Simulation summary

adsorbate-free Ni(111), surface Ni atom (bonded to 9 Ni, and to O and C of the adsorbate; 0.1 Å above the adsorbate-free surface's top heavy atom; one of 2 alike) beside reacted Mo(CO)6 (split into C5MoO5 (on Ni) and CO (on Ni)), surface concentration Γ = 1.20 nm⁻²; RPBE ΔSCF on r2SCAN+rVV10 geometries (remark: its lab check passed, but had no case like this; its calibration, in a metal, may not carry over; other products may be lower; about the mean of a spin-split line); Ni 2p3/2 core-level binding energy relative to E_F (calibrated against one experimental peak): 851.85 eV
bare NiSi(010), in the setting Pnma, whose b is the shortest axis, surface Ni atom (bonded to 4 Si, and to C and Zn of the adsorbate; 0.3 Å above the adsorbate-free surface's top heavy atom) beside intact adsorbed ZnEt2, coverage 0.44 per nm²; RPBE ΔSCF on r2SCAN+rVV10 geometries (remark: its lab check passed, but had no case like this; the thin slab distorts; the surface is metastable, as it has a lower form; its calibration, in a metal, may not carry over; at best metastable, as a reacted form is lower); Ni 2p3/2 core-level binding energy relative to E_F (calibrated against one experimental peak): 853.05 eV